Calculated properties

Q: What does DFT (r2SCAN) give for CoPtGe2 (space group P21/m)?
A: The reflectance at 450 nm is 46 %, the reflectance at 550 nm is 51 %, the reflectance at 633 nm is 53 % and the reflectance at 650 nm is 54 %.

Task: estimate the DFT (r2SCAN) result for ZrNiAl (space group #62).
Answer: reflectance at 450 nm 46 %, reflectance at 550 nm 50 %, reflectance at 633 nm 50 % and reflectance at 650 nm 52 %

Q: What does DFT (r2SCAN) give for SrPd4Ge12 (space group #204)?
A: The reflectance at 450 nm is 63 %, the reflectance at 550 nm is 59 %, the reflectance at 633 nm is 57 % and the reflectance at 650 nm is 57 %.

Task: estimate the DFT (r2SCAN) result for Zr2RuAl3 (space group #194).
Answer: reflectance at 450 nm 51 %, reflectance at 550 nm 54 %, reflectance at 633 nm 55 % and reflectance at 650 nm 55 %